CHC(C)C(CH3)CO* on Ru(10-15) was studied in rev-vdW-DF2, where its minimum adsorbate–surface C–Ru distance equals 1.98 Å, its minimum adsorbate–surface O–Ru distance equals 2.10 Å, its longest carbon-carbon bond length in the adsorbate equals 1.50 Å and its internal C-O bond length of the adsorbate equals 1.29 Å.